formula; space group; case; method; remark; result
a-In-Ga-O (cation ratio In:Ga = 1:1); -; "In atom (neighbours O at 2.04, 2.11, 2.18, 2.28 and 2.39 Å; H at 1.95 Å; nearest metal Ga at 2.95 Å; 1.95 Å from the defect) at interstitial H (charge 0; as H on metal; nearest metals In at 1.9 Å, Ga at 2.3 Å, In at 2.5 Å, Ga at 2.9 Å and In at 3.1 Å)"; LAK on r²SCAN geometries; "a learned potential made the glass; the structure isn't a minimum in HSE06; the isotropic part lacks core polarization; this form is never the stable one in HSE06"; "a_iso(¹¹⁵In) -354 MHz; principal value of A(¹¹⁵In) with the smallest magnitude -285 MHz; principal hyperfine parameter Aii of ¹¹⁵In (second largest in magnitude) -386 MHz; strongest principal hyperfine coupling to the indium-115 nucleus -393 MHz"
a free-standing (001) film of 6 cation layers cut from non-polar orthorhombic (Pbcn) HfO2; -; indexed on a 4.9 × 5.7 × 5.2 Å cell, with 2 H2O taken up on each face per 28 Å² cell; one-shot HSE06 on r²SCAN+rVV10 orbitals and geometries; not checked against measurements; "E_form from bulk monoclinic P21/c and free molecular H2O at 0 K 23.9 meV per cation; ΔE_bulk of the parent phase relative to the m-phase (P21/c) 65.4 meV per cation"
single zinc solute atom on a substitutional site 2.2 Å below the (111) surface of rhodium; -; -; rev-vdW-DF2; this method missed its lab check on pure metals; "Zn_Rh defect formation energy with chemical potentials from solid Zn and solid Rh -0.53 eV; segregation energy relative to the equivalent site 4.3 Å below the surface (negative if this site is favored) -0.30 eV"
aqueous equilibrium [Ce(H2O)9]⁴⁺ + C4H4O6²⁻ ⇌ [Ce(C4H4O6)(H2O)6]²⁺ + 3 H2O; -; ligand, in any protonation state: L-tartrate; PBE0-D3(BJ)/SMD//B3LYP-D4 with no outer waters; "the same calculation in ωB97M-V/SMD missed its lab check; the method's mean absolute error on like measurements is 8.8 log units"; log₁₀ K_bind (25 °C) 27.2
added Au atom in a-Ta50N32O18; -; inserted into the largest voids, then relaxed, average over sites; r²SCAN; a learned potential made the glass; "Bader charge of Au at rest -0.81 e; Bader volume of Au at its equilibrium site 23.5 Å3; magnetic moment of Au at rest (not at a saddle point) 0.0 μB; shortest interatomic distance from Au after relaxation 2.49 Å"
cubic BAs; F-43m; substitutional Zn on the B site, q = -1, n_def = 1 × 10²⁰ cm⁻³, no scattering by free carriers; r²SCAN + T-matrix and Boltzmann transport; this method missed its lab check on dopants that give free carriers; "κ_lat at 300 K with boundary scattering (L = 20 nm) 18.4 W m-1 K-1; κ_lat at 300 K with boundary scattering (L = 100 nm) 48.5 W m-1 K-1; κ_lat at 300 K with boundary scattering (L = 1000 nm) 94.2 W m-1 K-1"
electron-impact dissociative attachment of MnO3 gas forming MnO2 and O⁻; -; -; CCSD(T)//ωB97X-D3(BJ); "not checked against measurements; some of this molecule's thresholds have a large triples correction; spin-contaminated"; thermochemical threshold at 0 K 2.73 eV
hydrolytic cleavage of the indium–antimony bond of the InSb model compound In(OH)2(H2O)-SbH2 by H3O⁺ in aqueous acid; -; with 3 extra water molecules treated explicitly, 1 mol L⁻¹ etchant, via hydrolysis; ωB97M-V/SMD//B3LYP-D4; "this method missed its lab check; the change with temperature is unreliable; the metal has fewer neighbors than in many solids, so may react far more easily than its film; the metal may hold too few waters; ωB97M-V's barriers on metals are below measured ones"; "maximum Gibbs energy rise from the reactants or any minimum to a later transition state at 80 °C 124.8 kJ mol⁻¹; log10 k (Eyring, per bond, k in s⁻¹, 80 °C, 1 M etchant) -5.6; maximum Gibbs energy rise from the reactants or any minimum to a later transition state at 160 °C 124.9 kJ mol⁻¹; log10 k (Eyring, per bond, k in s⁻¹, 160 °C, 1 M etchant) -2.1"